[r2SCAN] O3 P1 Rb1 [P21/c]: net magnetic moment = 0.00 μB per atom
[r²SCAN+rVV10] Co2 Se5 Y2 [P42/nmc]: net magnetic moment = 0.00 μB per atom
[r2SCAN] C1 Cr1 Fe2 Nb3 [Fd-3m]: net magnetic moment = 0.58 μB per atom
[r²SCAN+rVV10] O5 Ru2 [C2221]: net magnetic moment = 0.00 μB per atom
[r²SCAN+rVV10] Sb2 Sn3 Te6 [Cmcm]: net magnetic moment = 0.00 μB per atom
[r2SCAN] Au2 F3 Ta1 [P1]: net magnetic moment = 0.00 μB per atom
[r2SCAN] Ba1 In2 Se5 Sr1 [P21/c]: net magnetic moment = 0.00 μB per atom
[r2SCAN] ZnBeAlSi2BN6 [P1]: net magnetic moment = 0.00 μB per atom
[r²SCAN+rVV10] Au1 S3 Sb1 [P31m]: net magnetic moment = 0.00 μB per atom
[r²SCAN+U+rVV10] As1 O3 Ti1 [Pmm2]: net magnetic moment = 0.00 μB per atom
[r²SCAN+rVV10] Ga3 S4 [P1]: net magnetic moment = 0.00 μB per atom
[r²SCAN+U] Co1 Cr1 Li2 O4 [R-3m]: net magnetic moment = 0.00 μB per atom
[r2SCAN] GaSi3N5 [Pm]: net magnetic moment = 0.00 μB per atom
[r²SCAN+rVV10] RbFe2S3 [Cmcm]: net magnetic moment = 0.00 μB per atom
[r2SCAN] Pt2TiGe [Pmm2]: net magnetic moment = 0.00 μB per atom
[r²SCAN+rVV10] Hg1 Mo1 Se2 [R3m]: net magnetic moment = 0.00 μB per atom
[r²SCAN+U] Ba3 Mo2 O9 Zr1 [C2]: net magnetic moment = 0.00 μB per atom
[rev-vdW-DF2] GaAlTeSe2 [Cc]: net magnetic moment = 0.00 μB per atom
[r2SCAN] Ca1 Hf1 Se6 Y2 [R-3m]: net magnetic moment = 0.00 μB per atom
[r²SCAN+rVV10] Ni2 Se3 [Pmmn]: net magnetic moment = 0.00 μB per atom
[r2SCAN] GdZrO4 [P-1] (remark: the magnetic order is undecided): net magnetic moment = 0.58 μB per atom
[r²SCAN+rVV10] perovskite CaMoO3: net magnetic moment = 0.00 μB per atom
[r2SCAN] Mn2 Ni1 Zn1 [Fm-3m]: net magnetic moment = 2.05 μB per atom
[r2SCAN] Al2 O5 Sr2 [Ima2]: net magnetic moment = 0.00 μB per atom
[r²SCAN+rVV10] Mn3RuGaSb5 [P3m1]: net magnetic moment = 0.00 μB per atom
[r2SCAN] N5 Pr1 W1 Zn3 [P21/c] (remark: 4f moments left out): net magnetic moment = 0.00 μB per atom
[r2SCAN] Pd6Bi [R-3m]: net magnetic moment = 0.00 μB per atom
[r²SCAN+rVV10] Y6C3N2 [C2/m]: net magnetic moment = 0.01 μB per atom
[r2SCAN] Ca1 Cl2 F12 [P-3]: net magnetic moment = 0.00 μB per atom
[r2SCAN] Cu3 Mn4 Sn1 [R-3m]: net magnetic moment = 0.00 μB per atom
[r²SCAN+U+rVV10] Bi2 Co2 O5 [Pca21]: net magnetic moment = 0.00 μB per atom
[HSE06] Ba1 Na1 O6 Re1 Ta1 [P63mc]: net magnetic moment = 0.00 μB per atom